DFT results

RPBE//rev-vdW-DF2 run on H2O* + Cl* -> HCl* + OH* on Mo (110) (remark: the saddle is mainly another motion than the bond's breaking) finished: ΔE‡ from the separately adsorbed reactants = 1.35 eV
r2SCAN+rVV10//rev-vdW-DF2 run on reaction Ru(acac)* + O* → Ru* + CH3C(O)2CHC(CH3)O* on Ru(10-15), acac: acetylacetonate (remark: the same calculation in rev-vdW-DF2 missed its lab check; a much lower path may exist) finished: ΔE‡ from the separately adsorbed reactants = 2.77 eV
optB88-vdW//rev-vdW-DF2 run on CH2CHCO* + O* -> CHCHCO* + OH* on Rh (111) (remark: the same calculation in rev-vdW-DF2 missed its lab check) finished: ΔE‡ from the separately adsorbed reactants = 1.50 eV